Calculated properties

## [Ag(C2H3N3)2]⁺(aq), linear, singlet, ligand bound by 2 ring N, protonated at ring N ×2; ligand, in any protonation state: 1,2,4-triazole
ωB97M-V/SMD//B3LYP-D4 with no outer waters results
net atomic charge of silver from intrinsic atomic orbitals: 0.68 e
mean intrinsic atomic orbital charge per 1,2,4-triazole ligand: 0.16 e
IAO charge on the most positive H: 0.389 e